HfO<sub>2</sub>/SiO<sub>2</sub> gate stack on Si<sub>0.75</sub>Ge<sub>0.25</sub>(001) biaxially strained to Si, Si atom (bonded to 3 Si at 2.34 to 2.36 Å; 2.4 Å from the defect's centre; 7.2 Å into the Si0.75Ge0.25 from the Si0.75Ge0.25/SiO2 interface at the channel's lower face) at a Si vacancy (charge 0; spin moment 2 μB; 7.3 Å into the Si0.75Ge0.25 from the Si0.75Ge0.25/SiO2 interface at the channel's upper face) in a stack / HSE06 (remark: one small model of the interface; the alloy is an ordered stand-in) / net charge on Si from ground-state IAO population analysis: -0.04 e
SiO<sub>2</sub> on Si<sub>0.75</sub>Ge<sub>0.25</sub>(001) pseudomorphic to Si, Si atom (bonded to 1 H at 1.50 Å and 4 O at 1.68 to 1.76 Å; bonded to the added H; 3.3 Å into the amorphous SiO2 from the interface) at interstitial H (charge -1; 4.5 Å into the amorphous SiO2 from the interface) in a stack / HSE06 (remark: one small model of the interface; the alloy is an ordered stand-in) / net charge on Si from ground-state IAO population analysis: 1.53 e
Si4O5N2 on Si(001), Si atom (bonded to 4 Si at 2.33 to 2.47 Å; 4.1 Å from the defect's centre; 5.2 Å into the Si from the interface) at interstitial H (charge -1; 7.4 Å into the Si from the interface) in a stack / HSE06 (remark: one small model of the interface) / net charge on Si from ground-state IAO population analysis: -0.11 e